{"compound": "β-Ga2O3", "space_group": "C2/m", "system": "Cr on Ga's site, octahedral Ga site, charge +1, 2 unpaired electrons, no free-carrier scattering, 1e20 defects/cm³, 300 K, relaxation-time approximation", "method": "PBEsol (partly with r2SCAN force constants) + T-matrix and Boltzmann transport", "remark": "the same calculation in r2SCAN missed its lab check on dopants that give free carriers; the defect's scattering is probably a little low; leaves out scattering by the defect's spin or reorientation; the change in the bonds probably reaches beyond the atoms calculated; sensitive to a small gap between the defect's levels", "ν at 50% cumulative κ_L [THz]": 2.1, "cutoff phonon mean free path for 50% accumulation of κ_lat [nm]": 74}